With a mean-field microkinetic model on optB88-vdW//rev-vdW-DF2 (worse than guessing on published processes), we obtain for WOF4 + HI + H2 thermal ALD of W on an W(110) substrate, reactants dosed in the order listed (doses: 10 Pa for 2 s then 100 Pa for 10 s then 100 Pa for 10 s, with 5 s purges) (remark: this model missed its lab check; saturation is unsure, as dense layers rebuild the surface; no growth of W; that may be false, as this functional puts deposition too far uphill) a net growth per cycle (GPC) of W at 100 °C of 0.00 atoms/nm², a net growth per cycle (GPC) of W at 300 °C of 0.00 atoms/nm² and a net growth per cycle (GPC) of W at 400 °C of 0.014 atoms/nm².